Computed values

Formula, Symmetry, Case, Theory, Remark, Result
monoclinic ordered Cs1.5K0.5AuP, "Pm, monoclinic", -, r2SCAN+D4, -, hole mass (harmonic mean over directions) 1.292 m_e
rhombohedral LiIBr2, "R-3m, rhombohedral", -, GGA-PBEsol, -, hole mass (harmonic mean over directions) 0.985 m_e; elastic constant C11 21.53 GPa; elastic constant C12 8.49 GPa; elastic constant C13 12.29 GPa; elastic constant C33 94.95 GPa
hexagonal sodium silver fluoride NaAgF2, "P6_3/mmc, hexagonal", -, LDA (VWN), doubtful, hole mass (harmonic mean over directions) 8.754 m_e
tetragonal lithium beryllium phosphide LiBeP, "P4/nmm, tetragonal", +0.75% uniaxial strain along [001], LDA (VWN), -, hole mass (harmonic mean over directions) 0.355 m_e